Calculated properties

When CsCl-type ScCu is calculated with DFT-PBEsol, the electron-phonon coupling constant λ is 0.423 and the electron mean free path (EMFP) at 300 K is 4.605 nm. In experiments on unstrained Ga (α, Cmce), the electron–phonon coupling constant is 0.4 (by McMillan's formula, from measured Tc with mu* = 0.13). When Ga in Cmce (+0.5% uniaxial strain along [100]) is calculated with DFT-PBEsol, the electron-phonon coupling constant λ is 0.452 and the electron mean free path (EMFP) at 300 K is 12.39 nm. As measured, Na (Im-3m) has an electron–phonon coupling constant of 0.16 (recommended thermodynamic lambda). When monoclinic Na in C2/m is calculated with DFT-PBEsol, the electron-phonon coupling constant λ is 0.191 and the electron mean free path (EMFP) at 300 K is 39.15 nm. When Cu3Au-type Pt<sub>3</sub>Sn (at 8 GPa) is calculated with DFT-PBEsol, the electron-phonon coupling constant λ is 0.214 and the electron mean free path (EMFP) at 300 K is 7.706 nm. When CsCl-type LiAg in Pm-3m is calculated with DFT-r2SCAN, the electron-phonon coupling constant λ is 0.402 and the electron mean free path (EMFP) at 300 K is 14.28 nm. When PtCu3 in Pm-3m is calculated with DFT-PBEsol (remark: doubtful), the electron-phonon coupling constant λ is 0.127 and the electron mean free path (EMFP) at 300 K is 28.56 nm. Experimentally, Mo (bcc, Im-3m) at ambient pressure has an electron–phonon coupling constant of 0.41. We ran DFT-r2SCAN on Mo in Im-3m (at 5 GPa) and found that its electron-phonon coupling constant λ is 0.413 and its electron mean free path (EMFP) at 300 K is 13.75 nm. We ran DFT-r2SCAN on cubic RuCu<sub>2</sub>Al in F-43m (on the lattice of NiCu2Al) and found that its electron-phonon coupling constant λ is 0.146 and its electron mean free path (EMFP) at 300 K is 19.81 nm. When Pd in Fm-3m (at 15 GPa) is calculated with DFT-r2SCAN, the electron-phonon coupling constant λ is 0.341 and the electron mean free path (EMFP) at 300 K is 9.470 nm. We ran DFT-r2SCAN on B2 MgAu and found that its electron-phonon coupling constant λ is 0.394 and its electron mean free path (EMFP) at 300 K is 15.94 nm. When TiN is calculated with DFT-r2SCAN, the electron-phonon coupling constant λ is 0.760 and the electron mean free path (EMFP) at 300 K is 3.713 nm. When unstrained Ag (Fm-3m) is measured, the electron–phonon coupling constant is 0.11 (tunnelling). We ran DFT-r2SCAN on Ag in Fm-3m (+3% shear strain between [110] and [001]) and found that its electron-phonon coupling constant λ is 0.140 and its electron mean free path (EMFP) at 300 K is 49.40 nm.